Calculated properties

formula  space group  method  absorption of a small sphere in water (400 to 700 nm) [μm²/μm³]  absorption of a small sphere in water (700 to 1350 nm) [μm²/μm³]
FeNi4Rh  P6/mmm  r²SCAN  11  3.0
rhombohedral LaZrAs$_{2}$  R-3m  r²SCAN  12  11
LaScCu2Ge2  P-3m1  r²SCAN  15  5.7
tetragonal SrY$_{2}$Ag  P4mm  r²SCAN  26  6.8
orthorhombic Mg$_{2}$IrB$_{6}$  Pbam  r²SCAN  8.3  1.8
tetragonal RhAl$_{5}$  I4/mcm  r²SCAN  9.8  3.6
triclinic Pd$_{4}$Cu$_{4}$Ag  P-1  r²SCAN  20  4.6
La4RhPd3  Pmm2  r²SCAN  16  6.7
tetragonal ThPt$_{2}$Ge$_{2}$  P4/nmm  r²SCAN  15  6.4
tetragonal HfFe$_{2}$Si$_{2}$  I4/mmm  r²SCAN  16  4.7
tetragonal Ba$_{2}$AgZn  P4/mmm  r²SCAN  30  11
orthorhombic Sc$_{3}$ZrSb$_{4}$  Cmmm  r2SCAN+rVV10  13  6.1
hexagonal TiMnB  P-62m  r²SCAN  12  4.2
monoclinic Y$_{2}$Rh$_{2}$Si  C2/c  r²SCAN  16  5.0
orthorhombic LaCu$_{5}$Ga$_{2}$  Immm  r²SCAN  25  3.1
Ti3GeC  Pnma  r²SCAN  13  6.5
orthorhombic Pd$_{6}$Au$_{5}$Al  Immm  r²SCAN  20  4.6
Na4MgIn3  P-4m2  r²SCAN  12  4.4
Ba3AgAu2  Cmmm  r²SCAN  29  16
cubic Sr$_{6}$Sn$_{2}$NSe  Fm-3m  r2SCAN+rVV10  9.1  3.9
orthorhombic PtCuZn$_{2}$  Pmmn  r²SCAN  26  2.3
trigonal La$_{2}$MgAg$_{3}$  P-3m1  r²SCAN  28  6.2
orthorhombic Y$_{3}$Pt$_{4}$Ge$_{4}$  Immm  r²SCAN  11  4.3
monoclinic Ca$_{3}$Ni$_{2}$Ge$_{4}$  C2/m  r²SCAN  18  7.0
orthorhombic MgSb  Pnma  r2SCAN+rVV10  11  2.4
tetragonal BaScPt$_{2}$Zn  I-4m2  r²SCAN  19  6.9
orthorhombic MgInGa$_{14}$  Amm2  r²SCAN  3.4  0.88
monoclinic BaAu$_{4}$Sn$_{4}$  C2/m  r²SCAN  18  4.5
orthorhombic La$_{2}$MgAl  Imm2  r²SCAN  17  4.3
orthorhombic Y$_{4}$NiCu$_{3}$  Pmm2  r²SCAN  25  5.9
CaCu4Au  F-43m  r²SCAN  21  4.6
tetragonal AlSnSe$_{2}$  I4/mcm  r2SCAN+rVV10  16  7.0